First-principles data

With rev-vdW-DF2, we obtain for atomic N on the Cu(110) surface (1.8 N atoms/nm², most stable site) a vibrational frequency of N in the fixed host (lowest of three modes) of 323 cm⁻¹, a vibrational frequency of N in the fixed host (middle of three modes) of 356 cm⁻¹ and a vibrational frequency of N in the fixed host (highest of three modes) of 406 cm⁻¹.
With rev-vdW-DF2, we obtain for the transition-state structure for N diffusing into the Ru(10-11) slab (1.5 N atoms per nm², between the lowest-energy site up to 2.15 Å below the surface and the lowest-energy site 2.15–4.3 Å below it) a vibrational frequency of N in the fixed host (lower of two modes across the path) of 754 cm⁻¹ and a vibrational frequency of N in the fixed host (higher of two modes across the path) of 788 cm⁻¹.